Relaxed structures from a DFT study of these cases:
- HfCl4 adsorbed on a full inhibitor layer of (3-aminopropyl)triethoxysilane (bound by APTES → SiC9H22NO3* + H*; 1.7 per nm²) on amorphous Si3N4 with 4.3 NH2 and 4.3 NH per nm²
- the reaction N-H* + HfCl4 → N-HfCl3* + HCl at a full inhibitor layer of (3-aminopropyl)triethoxysilane (bound by APTES → SiC9H22NO3* + H*; 1.7 per nm²) on amorphous Si3N4 with 4.3 NH2 and 4.3 NH per nm²
- the reaction [C9H21NO3Si]H* + HfCl4 → [C9H21NO3Si]HfCl3* + HCl at a full inhibitor layer of (3-aminopropyl)triethoxysilane (bound by APTES → SiC9H22NO3* + H*; 1.7 per nm²) on amorphous Si3N4 with 4.3 NH2 and 4.3 NH per nm²
- HfCl4 adsorbed on a full inhibitor layer of (3-aminopropyl)triethoxysilane (bound by APTES → SiC9H22NO3* + H*; 1.7 per nm²), less one molecule per cell, on amorphous Si3N4 with 4.3 NH2 and 4.3 NH per nm²
- the reaction N-H* + HfCl4 → N-HfCl3* + HCl at a full inhibitor layer of (3-aminopropyl)triethoxysilane (bound by APTES → SiC9H22NO3* + H*; 1.7 per nm²), less one molecule per cell, on amorphous Si3N4 with 4.3 NH2 and 4.3 NH per nm²
- the reaction [C9H21NO3Si]H* + HfCl4 → [C9H21NO3Si]HfCl3* + HCl at a full inhibitor layer of (3-aminopropyl)triethoxysilane (bound by APTES → SiC9H22NO3* + H*; 1.7 per nm²), less one molecule per cell, on amorphous Si3N4 with 4.3 NH2 and 4.3 NH per nm²

They can include metastable forms and reference structures, such as a clean host or a free molecule. Learned potentials proposed many of the starting structures, and made any amorphous part.

A slab (C18Cl4H74HfN48O6Si33), relaxed in r2SCAN+rVV10 with the first 39 atoms held:
184
Lattice="10.7284 0 0 0.5929 10.8538 0 0 0 30" pbc="T T F"
H 2.188 4.547 6
H 5.754 2.33 6.18
H 10.494 4.261 6.169
H 3.997 7.335 6.398
H 6.981 8.052 6.418
H 3.483 2.948 6.589
H 6.258 10.457 6.727
H 5.228 4.859 6.786
Si 1.007 4.577 6.898
H 1.956 8.568 7.009
H 10.335 1.802 7.178
N 3.734 6.919 7.282
Si 5.192 1.868 7.478
N 3.711 2.662 7.536
N 8.811 6.255 7.483
H 2.967 10.382 7.474
N 5.474 0.144 7.553
H 8.732 0.884 7.606
H 11.187 8.916 7.608
N 0.959 6.191 7.706
Si 7.428 7.49 7.714
N 8.138 0.096 7.828
Si 4.791 5.75 7.882
Si 2.231 7.385 7.867
N 10.335 8.554 8.019
N 1.193 3.546 8.275
Si 10.277 6.88 8.401
N 3.258 10.443 8.433
Si 10.619 2.415 8.501
N 6.178 6.616 8.522
Si 6.697 0.455 8.707
N 6.376 2.136 8.839
Si 2.889 3.427 8.774
Si 9.291 9.658 8.783
Si 8.696 4.95 8.914
N 7.897 8.588 8.904
N 9.094 3.269 8.985
N 3.942 4.813 9.137
N 2.371 7.853 9.543
Si 2.225 0.781 9.617
N 0.508 1.171 9.57
Si 3.465 9.245 9.62
Si 7.544 3.026 9.793
N 9.817 5.927 9.785
N 7.263 4.737 9.884
N 3.072 2.226 9.995
N 4.939 8.588 10.006
Si 6.594 8.913 10.017
Si 6.426 6.203 10.213
N 6.994 10.531 10.33
N 9.5 10.684 10.295
Si 3.934 5.021 10.846
N 3.315 10.513 10.814
Si 10.408 0.348 10.858
Si 1.967 7.021 11.095
N 6.971 7.623 11.129
N 5.031 6.211 11.246
N 2.309 5.282 11.255
N 0.838 9.685 11.325
N 8.08 2.588 11.374
H 1.838 9.659 11.447
Si 10.06 5.759 11.464
Si 8.301 10.396 11.497
Si 4.681 7.867 11.621
Si 3.586 2.344 11.664
N 4.535 3.72 11.74
N 11.112 7.072 11.699
H 5.539 3.66 11.821
N 10.573 4.153 11.942
H 7.487 1.993 11.954
N 2.993 7.911 12.172
N 10.427 1.313 12.334
Si 9.539 2.806 12.306
Si 10.686 8.624 12.322
N 8.993 8.929 12.271
Si 4.115 10.545 12.34
N 4.474 1.094 12.391
Si 1.519 4.246 12.444
N 8.749 6.095 12.51
Si 7.952 7.599 12.524
N 2.125 2.588 12.561
N 5.077 9.165 12.682
N 7.184 0.4 12.894
H 8.245 5.335 12.941
Si 1.209 1.263 13.251
H 5.853 9.194 13.331
N 2.724 10.628 13.391
Si 5.734 1.091 13.567
Si 2.441 8.864 13.64
H 7.844 0.234 13.659
H 5.369 3.433 13.79
N 1.784 5.017 13.933
N 0.741 8.718 13.857
H 7.909 2.951 13.996
N 8.942 3.09 13.976
H 2.36 5.848 13.978
N 7.127 7.789 14.039
N 6.007 2.714 14.108
H 9.078 4.084 14.175
H 6.473 7.066 14.315
H 0.468 8.023 14.545
H 1.142 4.975 14.712
H 7.77 7.94 14.809
N 5.353 0.136 14.915
N 0.872 1.811 14.936
N 3.219 8.204 15.009
H 4.229 8.232 14.965
H 1.544 2.56 15.13
H 6.113 2.791 15.116
H 6.499 10.179 15.151
H 1.16 1.048 15.553
H 3.929 1.463 15.643
H 4.003 3.884 15.61
Cl 8.933 0.16 15.657
C 4.349 0.485 15.91
H 4.103 10.632 15.883
Hf 9.64 2.413 16.116
Cl 10.292 4.768 16.2
C 2.734 8.368 16.387
C 4.188 4.257 16.62
H 4.919 5.067 16.561
H 2.454 5.534 16.604
H 1.887 7.696 16.566
H 2.358 9.387 16.579
Cl 7.573 3.064 17.091
H 4.316 7.111 17.078
H 4.623 3.468 17.237
H 2.153 3.915 17.224
C 2.884 4.732 17.215
H 4.637 8.827 17.231
C 4.926 0.557 17.312
H 5.713 1.315 17.322
C 3.861 8.064 17.365
H 6.022 10.461 17.532
H 9.188 7.071 17.795
Cl 0.171 1.859 18.045
H 3.255 1.704 18.094
C 3.874 0.846 18.383
O 3.082 5.163 18.55
H 3.78 10.852 18.482
O 0.916 6.781 18.762
C 3.433 8.001 18.836
C 9.289 7.144 18.879
H 10.292 5.243 19.062
H 9.462 8.189 19.143
H 2.863 8.896 19.11
H 7.696 10.107 19.124
H 7.316 1.002 19.26
Si 2.442 6.486 19.266
H 8.354 6.816 19.338
H 6.622 4.959 19.379
C 10.442 6.289 19.352
H 4.327 8 19.469
C 7.101 0.09 19.831
O 5.263 2.749 19.822
Si 4.65 1.255 20.021
H 1.373 0.07 20.232
H 5.195 5.359 20.347
O 5.809 0.174 20.437
C 6.178 4.888 20.375
H 10.53 6.332 20.444
H 9.735 10.655 20.43
H 7.052 2.972 20.832
C 6.06 3.439 20.784
H 3.014 4.181 20.832
O 2.532 6.201 20.866
C 8.748 10.728 20.893
H 6.81 5.431 21.081
O 3.576 1.281 21.247
C 1.47 0.09 21.319
H 8.551 9.808 21.446
H 4.034 10.06 21.378
H 1.432 4.573 21.517
C 2.478 4.896 21.462
H 8.167 0.704 21.6
C 2.925 0.105 21.735
H 0.958 0.981 21.683
H 1.562 10.062 21.726
H 5.601 3.351 21.776
H 3.013 0.115 22.825
C 3.087 4.957 22.842
H 4.125 5.29 22.785
H 3.065 3.966 23.299
H 2.539 5.652 23.48

A slab (C18Cl4H74HfN48O6Si33), relaxed in r2SCAN+rVV10 with the first 39 atoms held:
184
Lattice="10.7284 0 0 0.5929 10.8538 0 0 0 30" pbc="T T F"
H 2.188 4.547 6
H 5.754 2.33 6.18
H 10.494 4.261 6.169
H 3.997 7.335 6.398
H 6.981 8.052 6.418
H 3.483 2.948 6.589
H 6.258 10.457 6.727
H 5.228 4.859 6.786
Si 1.007 4.577 6.898
H 1.956 8.568 7.009
H 10.335 1.802 7.178
N 3.734 6.919 7.282
Si 5.192 1.868 7.478
N 3.711 2.662 7.536
N 8.811 6.255 7.483
H 2.967 10.382 7.474
N 5.474 0.144 7.553
H 8.732 0.884 7.606
H 11.187 8.916 7.608
N 0.959 6.191 7.706
Si 7.428 7.49 7.714
N 8.138 0.096 7.828
Si 4.791 5.75 7.882
Si 2.231 7.385 7.867
N 10.335 8.554 8.019
N 1.193 3.546 8.275
Si 10.277 6.88 8.401
N 3.258 10.443 8.433
Si 10.619 2.415 8.501
N 6.178 6.616 8.522
Si 6.697 0.455 8.707
N 6.376 2.136 8.839
Si 2.889 3.427 8.774
Si 9.291 9.658 8.783
Si 8.696 4.95 8.914
N 7.897 8.588 8.904
N 9.094 3.269 8.985
N 3.942 4.813 9.137
N 2.371 7.853 9.543
Si 2.234 0.781 9.619
N 0.519 1.172 9.56
Si 3.479 9.241 9.614
Si 7.534 3.031 9.796
N 9.802 5.938 9.798
N 7.261 4.735 9.867
N 3.071 2.231 10.003
N 4.948 8.575 10.016
Si 6.608 8.904 10.03
Si 6.429 6.19 10.219
N 6.992 10.531 10.331
N 9.498 10.708 10.285
Si 10.411 0.353 10.84
Si 3.947 5.012 10.839
N 3.331 10.507 10.811
Si 1.973 7.017 11.093
N 7.01 7.596 11.12
N 2.317 5.283 11.254
N 5.035 6.204 11.263
N 0.843 9.686 11.287
N 8.093 2.583 11.365
H 1.842 9.657 11.413
Si 10.061 5.765 11.47
Si 8.299 10.443 11.495
N 4.606 3.677 11.631
Si 4.675 7.856 11.627
Si 3.609 2.342 11.663
N 0.394 7.073 11.705
H 7.402 2.184 11.991
N 10.584 4.167 11.984
N 2.994 7.898 12.188
N 8.991 8.967 12.245
N 10.448 1.317 12.313
Si 9.543 2.804 12.301
H 5.332 3.858 12.306
Si 10.678 8.643 12.29
Si 4.128 10.534 12.337
N 4.472 1.085 12.405
Si 1.548 4.246 12.457
N 8.729 6.083 12.526
Si 7.974 7.614 12.519
N 2.148 2.588 12.584
N 5.103 9.159 12.666
N 7.173 0.41 12.916
Si 1.22 1.251 13.232
H 5.839 9.125 13.359
N 2.734 10.619 13.38
H 8.953 5.775 13.466
Si 5.717 1.071 13.589
Si 2.428 8.87 13.626
H 7.811 0.183 13.683
N 0.723 8.761 13.825
N 1.897 5.002 13.944
H 2.22 5.961 13.948
H 7.901 2.863 13.958
N 8.923 3.001 13.986
N 5.904 2.707 14.146
H 5.074 3.288 14.096
N 7.221 7.847 14.066
H 9.012 3.989 14.215
H 6.747 7.06 14.494
H 11.164 8.105 14.542
H 1.368 4.82 14.787
H 7.84 8.263 14.753
N 0.86 1.723 14.936
N 5.391 0.12 14.955
H 4.094 7.927 15.008
N 3.136 8.237 15.038
H 6.368 10.043 15.036
H 6.237 2.758 15.107
H 1.534 2.449 15.19
H 1.141 0.92 15.502
Cl 9.569 10.838 15.634
H 3.532 0.237 15.972
C 4.59 0.507 16.106
Hf 9.632 2.242 16.108
H 4.626 1.597 16.218
Cl 10.358 4.575 16.231
H 2.066 9.611 16.218
C 2.706 8.727 16.35
H 7.995 6.396 16.623
H 1.037 7.395 16.616
H 3.57 9.068 16.93
Cl 7.515 2.825 17.068
C 1.925 7.712 17.174
H 2.537 6.813 17.304
H 5.588 9.632 17.306
H 6.21 0.033 17.398
C 5.722 10.721 17.374
H 7.411 7.822 17.523
C 7.585 6.743 17.575
H 6.631 6.239 17.748
Cl 0.157 1.652 18.031
O 9.797 7.081 18.396
H 1.042 9.283 18.359
C 1.515 8.305 18.526
H 3.387 0.364 18.576
C 4.482 0.413 18.645
H 1.155 4.567 18.569
C 8.564 6.431 18.686
H 4.732 1.474 18.755
H 8.728 5.35 18.754
H 4.55 7.506 19.047
H 7.42 0.548 19.069
H 2.619 5.383 19.149
H 2.398 8.508 19.144
H 8.99 9.934 19.222
C 1.668 4.934 19.464
Si 11 7.308 19.476
H 8.179 6.785 19.649
C 8.281 10.581 19.745
H 6.073 7.561 19.95
H 2.542 3.032 19.967
C 4.99 7.682 20.039
O 7.129 9.776 20.028
O 0.868 5.923 20.109
Si 5.603 10.344 20.17
C 1.923 3.802 20.432
O 4.689 9.014 20.447
H 0.98 3.344 20.736
H 9.223 0.817 20.767
H 4.666 5.681 20.756
O 10.367 8.101 20.751
C 8.304 0.279 21.01
C 4.422 6.706 21.044
H 3.336 6.793 21.108
H 2.435 4.168 21.323
O 4.813 0.526 21.412
H 7.621 0.97 21.508
H 2.11 8.807 21.693
H 9.142 10.318 21.691
H 4.844 6.895 22.033
C 10.847 8.057 22.093
H 0.921 10.06 22.064
H 0.446 7.041 22.333
C 1.242 9.048 22.312
H 9.995 8.295 22.735
C 5.075 0.161 22.769
H 6.37 10.173 22.806
H 3.917 9.8 23.024
H 5.568 1.017 23.239
H 3.09 0.651 23.434
H 1.559 9.033 23.357
C 4.383 10.669 23.486
H 4.58 10.445 24.537

A slab (C18H74N48O6Si33), relaxed in r2SCAN+rVV10 with the first 39 atoms held:
179
Lattice="10.7284 0 0 0.5929 10.8538 0 0 0 30" pbc="T T F"
H 2.188 4.547 6
H 5.754 2.33 6.18
H 10.494 4.261 6.169
H 3.997 7.335 6.398
H 6.981 8.052 6.418
H 3.483 2.948 6.589
H 6.258 10.457 6.727
H 5.228 4.859 6.786
Si 1.007 4.577 6.898
H 1.956 8.568 7.009
H 10.335 1.802 7.178
N 3.734 6.919 7.282
Si 5.192 1.868 7.478
N 3.711 2.662 7.536
N 8.811 6.255 7.483
H 2.967 10.382 7.474
N 5.474 0.144 7.553
H 8.732 0.884 7.606
H 11.187 8.916 7.608
N 0.959 6.191 7.706
Si 7.428 7.49 7.714
N 8.138 0.096 7.828
Si 4.791 5.75 7.882
Si 2.231 7.385 7.867
N 10.335 8.554 8.019
N 1.193 3.546 8.275
Si 10.277 6.88 8.401
N 3.258 10.443 8.433
Si 10.619 2.415 8.501
N 6.178 6.616 8.522
Si 6.697 0.455 8.707
N 6.376 2.136 8.839
Si 2.889 3.427 8.774
Si 9.291 9.658 8.783
Si 8.696 4.95 8.914
N 7.897 8.588 8.904
N 9.094 3.269 8.985
N 3.942 4.813 9.137
N 2.371 7.853 9.543
Si 2.232 0.785 9.617
N 0.52 1.172 9.557
Si 3.473 9.242 9.615
Si 7.53 3.032 9.793
N 9.808 5.945 9.787
N 7.259 4.738 9.863
N 3.082 2.229 10.008
N 4.946 8.581 10.017
Si 6.604 8.908 10.02
Si 6.425 6.189 10.218
N 6.992 10.531 10.339
N 9.504 10.698 10.28
Si 10.411 0.363 10.845
Si 3.957 4.988 10.847
N 3.326 10.514 10.809
Si 1.993 7.01 11.098
N 6.968 7.614 11.136
N 2.342 5.278 11.295
N 5.034 6.192 11.265
N 0.841 9.689 11.287
N 8.068 2.56 11.352
H 1.84 9.652 11.406
Si 10.087 5.742 11.452
Si 8.311 10.437 11.487
N 4.636 3.646 11.632
Si 4.694 7.853 11.628
Si 3.623 2.315 11.677
N 0.414 7.061 11.704
N 10.616 4.132 11.871
H 7.335 2.317 12.005
N 3.002 7.916 12.182
N 8.992 8.934 12.23
N 10.428 1.325 12.305
Si 9.516 2.833 12.299
Si 10.68 8.628 12.265
Si 4.099 10.516 12.342
N 4.479 1.047 12.45
H 5.272 3.868 12.383
Si 1.532 4.199 12.442
N 8.767 6.069 12.492
Si 7.984 7.57 12.503
N 2.169 2.558 12.595
N 5.064 9.132 12.731
N 7.185 0.369 12.936
H 5.988 9.276 13.107
H 8.628 5.376 13.225
Si 1.188 1.257 13.258
N 2.717 10.604 13.387
Si 5.729 1.012 13.63
Si 2.41 8.871 13.623
H 7.824 0.116 13.685
N 8.88 3.273 13.844
N 0.696 8.749 13.832
N 1.793 4.911 13.982
N 7.177 7.788 14.034
H 7.929 3.001 14.055
H 1.955 5.904 14.074
H 4.967 3.163 14.243
N 5.829 2.629 14.261
H 6.456 7.108 14.251
H 11.158 7.988 14.448
H 9.504 3.134 14.628
N 0.703 1.788 14.844
H 1.34 4.526 14.798
H 7.839 7.785 14.803
H 6.423 9.88 14.872
H 4.095 8.058 15.047
N 3.095 8.186 15.036
N 6.151 10.849 14.998
H 6.217 2.697 15.193
H 10.778 1.152 15.291
H 1.5 1.885 15.463
H 7.758 5.161 15.518
H 4.217 10.832 15.895
H 0.94 6.892 16.027
C 4.683 0.159 16.146
C 2.486 8.359 16.349
H 1.821 9.234 16.349
H 4.751 1.192 16.511
C 7.356 5.268 16.527
H 6.479 4.622 16.624
H 7.032 6.299 16.679
H 2.357 6.278 16.834
C 1.681 7.139 16.794
H 5.526 9.029 16.896
H 0.484 3.63 16.961
H 3.255 8.559 17.101
C 5.691 10.055 17.256
H 8.758 3.874 17.392
H 2.125 4.112 17.418
H 6.773 10.142 17.405
O 9.496 5.807 17.452
H 1.915 1.651 17.612
C 8.401 4.901 17.556
H 4.465 6.359 17.687
C 1.191 3.678 17.8
C 0.985 7.345 18.141
H 11.095 8.251 18.102
C 1.456 2.299 18.362
H 3.883 10.392 18.408
H 7.975 4.95 18.567
Si 10.625 5.94 18.636
C 4.961 10.28 18.581
H 0.529 1.831 18.699
C 4.74 6.352 18.749
O 0.668 4.504 18.835
H 5.83 6.3 18.813
H 1.73 7.518 18.926
H 4.692 0.366 19.04
H 4.424 4.237 18.984
H 2.138 2.365 19.211
O 4.281 7.565 19.339
H 3.014 5.226 19.395
C 4.102 5.173 19.45
H 8.653 8.708 19.385
O 6.705 8.305 19.808
Si 5.169 8.869 19.765
H 7.683 10.139 19.778
C 7.87 9.091 20.046
O 9.945 6.247 20.086
H 4.391 5.149 20.502
H 9.68 4.308 20.776
C 9.772 5.328 21.161
O 4.632 9.405 21.21
H 2.633 7.608 21.504
C 8.307 8.984 21.49
H 1.131 5.126 21.64
H 8.83 5.589 21.653
H 8.504 7.941 21.74
H 9.226 9.552 21.65
C 10.93 5.421 22.131
H 5.03 7.628 22.217
H 7.536 9.371 22.158
C 4.405 8.525 22.312
C 2.942 8.144 22.403
H 11.04 6.444 22.495
H 2.322 9.036 22.506
H 10.768 4.763 22.989
H 4.725 9.054 23.215
H 2.771 7.499 23.268

A slab (C18H74N48O6Si33), relaxed in r2SCAN+rVV10 with the first 39 atoms held:
179
Lattice="10.7284 0 0 0.5929 10.8538 0 0 0 30" pbc="T T F"
H 2.188 4.547 6
H 5.754 2.33 6.18
H 10.494 4.261 6.169
H 3.997 7.335 6.398
H 6.981 8.052 6.418
H 3.483 2.948 6.589
H 6.258 10.457 6.727
H 5.228 4.859 6.786
Si 1.007 4.577 6.898
H 1.956 8.568 7.009
H 10.335 1.802 7.178
N 3.734 6.919 7.282
Si 5.192 1.868 7.478
N 3.711 2.662 7.536
N 8.811 6.255 7.483
H 2.967 10.382 7.474
N 5.474 0.144 7.553
H 8.732 0.884 7.606
H 11.187 8.916 7.608
N 0.959 6.191 7.706
Si 7.428 7.49 7.714
N 8.138 0.096 7.828
Si 4.791 5.75 7.882
Si 2.231 7.385 7.867
N 10.335 8.554 8.019
N 1.193 3.546 8.275
Si 10.277 6.88 8.401
N 3.258 10.443 8.433
Si 10.619 2.415 8.501
N 6.178 6.616 8.522
Si 6.697 0.455 8.707
N 6.376 2.136 8.839
Si 2.889 3.427 8.774
Si 9.291 9.658 8.783
Si 8.696 4.95 8.914
N 7.897 8.588 8.904
N 9.094 3.269 8.985
N 3.942 4.813 9.137
N 2.371 7.853 9.543
N 0.521 1.165 9.548
Si 2.233 0.783 9.612
Si 3.476 9.243 9.617
Si 7.531 3.029 9.796
N 9.804 5.947 9.789
N 7.261 4.737 9.87
N 3.069 2.23 10.001
N 4.952 8.589 10.018
Si 6.61 8.915 10.026
Si 6.425 6.191 10.221
N 7.005 10.537 10.341
N 9.515 10.702 10.28
Si 10.428 0.347 10.837
Si 3.952 4.998 10.846
N 3.329 10.517 10.808
Si 1.992 7.015 11.101
N 6.968 7.621 11.144
N 2.333 5.284 11.297
N 5.032 6.201 11.265
N 0.852 9.675 11.287
N 8.054 2.566 11.376
H 1.85 9.646 11.414
Si 10.078 5.746 11.455
Si 8.324 10.452 11.493
N 4.623 3.657 11.609
Si 4.705 7.863 11.631
Si 3.614 2.331 11.661
N 0.411 7.058 11.709
N 10.597 4.138 11.887
H 7.294 2.66 12.047
N 3.011 7.92 12.18
N 9.005 8.94 12.232
N 10.45 1.313 12.291
Si 9.535 2.807 12.283
Si 10.69 8.623 12.276
Si 4.114 10.532 12.338
N 4.479 1.073 12.428
H 5.242 3.81 12.396
Si 1.521 4.211 12.448
N 8.75 6.073 12.492
Si 7.987 7.589 12.512
N 2.17 2.577 12.605
N 5.075 9.148 12.734
N 7.197 0.337 12.963
H 6.006 9.296 13.098
H 8.598 5.415 13.247
Si 1.204 1.257 13.266
N 2.731 10.605 13.38
Si 5.774 1.116 13.564
Si 2.428 8.871 13.623
H 8.309 10.779 13.733
N 0.716 8.738 13.839
N 8.978 3.141 13.908
N 6.024 2.773 13.967
N 1.634 4.962 13.993
H 2.159 5.819 14.107
N 7.212 7.829 14.051
H 6.933 3.113 14.261
H 6.541 7.131 14.349
H 8.698 2.282 14.375
H 5.276 3.268 14.432
H 9.759 3.495 14.453
H 0.463 7.965 14.451
H 1.693 4.374 14.811
H 7.875 7.979 14.805
N 0.76 1.763 14.869
H 6.112 10.07 14.931
N 5.447 0.225 15
H 4.127 8.038 15.019
N 3.127 8.172 15.023
H 10.751 1.206 15.286
H 10.003 10.24 15.393
H 1.552 1.726 15.503
H 7.423 5.035 15.568
H 3.438 0.33 15.685
H 9.601 6.187 15.841
C 4.458 0.613 15.99
H 4.474 1.706 16.096
H 8.364 10.289 16.092
H 1.519 6.417 16.279
H 1.638 8.917 16.277
C 9.416 10.518 16.275
H 8.893 0.744 16.442
H 9.726 4.507 16.371
C 2.541 8.301 16.35
C 7.75 5.348 16.562
C 9.258 5.47 16.598
H 7.285 6.308 16.806
C 2.173 6.956 16.975
H 3.216 8.831 17.033
H 3.085 6.351 17.054
H 5.397 9.741 17.179
H 7.41 4.606 17.288
O 9.804 8.37 17.262
C 5.348 10.827 17.338
C 9.922 9.775 17.49
H 5.758 0.271 17.666
H 10.97 10.036 17.694
O 9.691 5.856 17.897
H 4.938 7.468 17.898
H 2.704 0.145 18.017
Si 10.395 7.262 18.33
C 3.715 0.303 18.411
C 1.511 7.124 18.351
H 9.34 10.048 18.379
H 3.768 1.363 18.686
C 5.24 7.607 18.943
H 1.967 7.964 18.885
H 6.244 8.043 18.944
H 1.711 6.25 18.983
H 5.908 5.576 19.178
O 4.316 8.493 19.564
H 4.226 5.857 19.667
C 5.232 6.28 19.667
H 8.082 6.779 19.935
O 9.976 7.61 19.867
Si 4.516 10.076 19.9
H 6.104 1.239 19.953
H 8.135 8.55 19.979
C 8.629 7.639 20.337
O 6.043 10.203 20.496
H 5.553 6.407 20.702
H 8.634 10.761 20.809
C 6.007 0.616 20.851
O 3.367 10.49 20.973
H 1.267 8.814 21.256
C 7.357 0.41 21.495
H 5.33 1.135 21.541
H 7.794 1.371 21.772
C 8.628 7.612 21.847
H 3.603 8.784 22.141
C 1.544 9.416 22.122
C 3.026 9.716 22.127
H 0.969 10.343 22.097
H 9.062 6.681 22.215
H 7.608 7.702 22.224
H 9.215 8.444 22.238
H 7.855 10.652 22.393
H 1.269 8.862 23.023
H 3.304 10.297 23.012

A slab (C18H74N48O6Si33), relaxed in r2SCAN+rVV10 with the first 39 atoms held:
179
Lattice="10.7284 0 0 0.5929 10.8538 0 0 0 30" pbc="T T F"
H 2.188 4.547 6
H 5.754 2.33 6.18
H 10.494 4.261 6.169
H 3.997 7.335 6.398
H 6.981 8.052 6.418
H 3.483 2.948 6.589
H 6.258 10.457 6.727
H 5.228 4.859 6.786
Si 1.007 4.577 6.898
H 1.956 8.568 7.009
H 10.335 1.802 7.178
N 3.734 6.919 7.282
Si 5.192 1.868 7.478
N 3.711 2.662 7.536
N 8.811 6.255 7.483
H 2.967 10.382 7.474
N 5.474 0.144 7.553
H 8.732 0.884 7.606
H 11.187 8.916 7.608
N 0.959 6.191 7.706
Si 7.428 7.49 7.714
N 8.138 0.096 7.828
Si 4.791 5.75 7.882
Si 2.231 7.385 7.867
N 10.335 8.554 8.019
N 1.193 3.546 8.275
Si 10.277 6.88 8.401
N 3.258 10.443 8.433
Si 10.619 2.415 8.501
N 6.178 6.616 8.522
Si 6.697 0.455 8.707
N 6.376 2.136 8.839
Si 2.889 3.427 8.774
Si 9.291 9.658 8.783
Si 8.696 4.95 8.914
N 7.897 8.588 8.904
N 9.094 3.269 8.985
N 3.942 4.813 9.137
N 2.371 7.853 9.543
N 0.516 1.157 9.538
Si 2.227 0.785 9.607
Si 3.468 9.245 9.619
Si 7.534 3.025 9.802
N 9.799 5.962 9.786
N 7.269 4.739 9.888
N 3.059 2.231 10.001
N 4.949 8.602 10.007
Si 6.605 8.922 10.01
Si 6.412 6.19 10.217
N 7.007 10.539 10.337
N 9.515 10.696 10.284
Si 10.436 0.333 10.835
Si 3.949 4.993 10.846
N 3.308 10.52 10.81
Si 2.016 7.015 11.121
N 5.02 6.199 11.248
N 6.915 7.639 11.162
N 2.334 5.275 11.303
N 0.846 9.653 11.282
N 8.057 2.545 11.38
Si 10.077 5.756 11.445
H 1.842 9.629 11.43
Si 8.324 10.431 11.493
N 4.617 3.655 11.612
Si 4.759 7.871 11.63
Si 3.603 2.335 11.66
N 0.431 7.042 11.739
N 10.575 4.136 11.827
H 7.299 2.635 12.056
N 3.049 7.921 12.206
N 8.993 8.908 12.209
N 10.473 1.305 12.277
Si 9.552 2.784 12.269
Si 10.681 8.615 12.285
Si 4.094 10.538 12.335
N 4.468 1.077 12.416
H 5.271 3.793 12.374
Si 1.481 4.182 12.413
N 8.789 6.098 12.524
Si 7.948 7.576 12.535
N 2.159 2.583 12.606
N 5.132 9.193 12.716
H 6.086 9.537 12.752
N 7.132 0.251 12.979
H 8.335 5.334 13.01
Si 1.205 1.238 13.306
N 2.732 10.592 13.4
Si 5.758 1.135 13.56
Si 2.427 8.858 13.641
N 0.71 8.756 13.837
H 8.255 10.714 13.753
N 6.159 2.777 13.878
N 9.072 3.098 13.917
N 1.427 4.81 14.036
N 7.111 7.564 14.039
H 7.126 3.015 14.117
H 1.192 5.796 14.086
H 6.317 8.17 14.188
H 9.673 3.805 14.328
H 5.51 3.338 14.413
H 9.176 2.272 14.5
H 2.279 4.671 14.567
H 11.103 8.116 14.551
H 7.725 7.574 14.847
N 0.76 1.584 14.931
H 3.941 7.582 14.977
N 3.173 8.232 15.042
H 5.577 10.281 14.975
N 5.275 0.395 15.054
H 9.53 5.647 15.058
H 3.694 1.826 15.158
H 0.714 2.562 15.19
H 9.673 10.216 15.372
H 1.284 1.089 15.64
C 4.279 1.164 15.82
H 7.274 5.677 16.114
C 9.427 5.831 16.129
H 1.451 6.604 16.133
H 3.544 0.476 16.247
H 7.895 1.418 16.169
O 9.496 7.259 16.277
H 1.799 9.158 16.267
C 2.588 8.404 16.357
H 8.261 9.835 16.383
C 9.26 10.29 16.385
H 5.823 2.464 16.511
H 8.125 4.168 16.477
H 3.475 3.613 16.578
C 8.128 5.249 16.645
H 10.285 5.36 16.626
C 8.586 0.88 16.822
H 9.572 1.344 16.769
C 4.913 2.018 16.918
C 1.985 7.122 16.935
H 3.317 8.813 17.072
H 2.793 6.446 17.24
O 10.138 9.577 17.266
C 3.98 3.131 17.427
Si 10.083 7.993 17.634
H 5.239 1.368 17.738
H 8.011 5.428 17.715
H 8.205 0.963 17.843
H 4.569 3.927 17.899
H 7.306 7.97 17.899
H 1.578 10.46 17.925
O 1.688 1.492 18.139
C 1.038 7.375 18.117
C 1.401 0.217 18.724
Si 2.714 2.633 18.683
H 0.906 6.448 18.682
H 10.163 3.085 18.785
H 1.49 8.084 18.822
H 10.031 4.85 18.876
O 9.101 7.671 18.907
C 7.709 7.989 18.921
H 7.936 10.133 19.01
O 1.911 4.011 19.066
H 2.924 10.612 19.074
C 10.24 3.947 19.449
H 10.209 0.789 19.505
H 7.205 7.193 19.48
H 6.05 2.613 19.631
C 7.45 9.333 19.569
H 6.376 9.534 19.599
C 0.399 0.313 19.852
O 3.413 1.982 20.02
C 0.891 4.014 20.07
H 9.477 3.861 20.228
H 0.732 10.164 20.201
C 5.731 2.348 20.641
H 1.009 4.935 20.648
H 7.836 9.346 20.59
H 0.805 0.876 20.694
H 4.135 3.802 20.723
H 5.871 1.274 20.772
H 1.043 3.176 20.76
C 4.283 2.724 20.873
H 6.376 2.871 21.351
H 3.993 2.499 21.904
